- Zr2S2SeTe, nanosheet, constrained to the Mo2S2SeTe lattice: DFT (PBE) average nearest-neighbour interatomic distance 2.590 Å, geometric thickness (center to center of the outermost atoms) 3.887 Å, mean distance between the zirconium site and the 6 closest atoms 2.666 Å
- MoSeTe, nanosheet: DFT (PBEsol) average nearest-neighbour interatomic distance 2.592 Å, geometric thickness (center to center of the outermost atoms) 3.598 Å, cell parameter a 3.315 Å, mean distance between the molybdenum site and the 6 closest atoms 2.629 Å
- ReSSe [P-1], +2% biaxial strain in the (001) plane, other dimensions held: PBE+D3(BJ) average nearest-neighbour interatomic distance 2.425 Å, shortest Se–neighbor distance in the first coordination shell 2.476 Å, longest Se–neighbour distance in the first coordination sphere 2.652 Å
- Al4TeSe2S [P3m1, trigonal], +1.5% [1-100]/[11-20] shear strain: PBE+D3(BJ) average nearest-neighbour interatomic distance 2.467 Å, shortest S–neighbor distance in the first coordination shell 2.371 Å, longest S–neighbour distance in the first coordination sphere 2.385 Å
- potassium iron bismuth arsenide KFe2BiAs [I4mm, tetragonal], (100) biaxial strain, ε∥ = +2.25%, ε⊥ = 0: DFT (PBEsol) average nearest-neighbour interatomic distance 2.621 Å, shortest Fe–neighbor distance in the first coordination shell 2.373 Å, longest Fe–neighbour distance in the first coordination sphere 2.689 Å
- barium strontium zirconium oxide BaSrZr2O6 [Amm2, orthorhombic], +1.12% [100]/[010] shear strain: DFT (PBEsol) average nearest-neighbour interatomic distance 2.212 Å, shortest Ba–neighbor distance in the first coordination shell 2.900 Å, longest Ba–neighbour distance in the first coordination sphere 3.026 Å
- CoAl7 [P2/m], +3% biaxial strain in the (001) plane, other dimensions held: DFT (PBEsol) average nearest-neighbour interatomic distance 2.685 Å, shortest Al–neighbor distance in the first coordination shell 2.578 Å, longest Al–neighbour distance in the first coordination sphere 2.993 Å
- vanadium ruthenium niobium oxide VRu2NbO8 [Pm, monoclinic], constrained to the VTa2NbO8 lattice: DFT (PBEsol) average nearest-neighbour interatomic distance 1.918 Å, mean distance between the ruthenium site and the 6 closest atoms 2.022 Å
- titanium vanadium germanide Ti3V2Ge3 [P63/mcm, hexagonal], under uniaxial strain of +1.6% in the [0001] direction, other dimensions fixed: DFT (r2SCAN) average nearest-neighbour interatomic distance 2.560 Å, shortest V–neighbor distance in the first coordination shell 2.556 Å, longest V–neighbour distance in the first coordination sphere 2.620 Å
- titanium molybdenum carbide TiMoC [P31m, trigonal], constrained to the HfMoC lattice: DFT (PBEsol) average nearest-neighbour interatomic distance 2.161 Å, mean distance between the titanium site and the 3 closest atoms 2.185 Å
- palladium sulfide PdS2 [Pbca, orthorhombic], uniaxial strain ε = -2% along [001]: PBE+D3(BJ) (remark: doubtful: the k-mesh, or the interpolation on it, may be too coarse) average nearest-neighbour interatomic distance 2.170 Å, shortest S–neighbor distance in the first coordination shell 2.082 Å, average transverse strain 0.317 %
- Hf3VS8 [P2/m], +2% uniaxial strain along [010], other dimensions held: PBE+D3(BJ) average nearest-neighbour interatomic distance 2.485 Å, shortest V–neighbor distance in the first coordination shell 2.421 Å, longest V–neighbour distance in the first coordination sphere 2.432 Å
- zinc indium gallium oxide Zn2InGa3O8 [R-3m, rhombohedral], constrained to the Zn2InAl3O8 lattice: DFT (r2SCAN) average nearest-neighbour interatomic distance 1.955 Å, mean distance between the gallium site and the 6 closest atoms 1.970 Å
- Ni4TiGeO8 [F-43m, cubic], (111) biaxial strain, ε∥ = +2.25%, ε⊥ = 0: DFT (PBEsol) average nearest-neighbour interatomic distance 1.901 Å, shortest Ge–neighbor distance in the first coordination shell 1.822 Å, longest Ge–neighbour distance in the first coordination sphere 1.827 Å
- lead aluminum sulfide PbAl2S4 [Cccm, orthorhombic], (001) biaxial strain, ε∥ = +2%, ε⊥ = 0: DFT (PBEsol) average nearest-neighbour interatomic distance 2.388 Å, shortest Al–neighbor distance in the first coordination shell 2.270 Å, longest Al–neighbour distance in the first coordination sphere 2.301 Å
- Bi2SbTe3 [P3m1], +2.4% uniaxial strain along [1-100], other dimensions held: PBE+D3(BJ) average nearest-neighbour interatomic distance 3.085 Å, shortest Te–neighbor distance in the first coordination shell 3.022 Å, longest Te–neighbour distance in the first coordination sphere 3.510 Å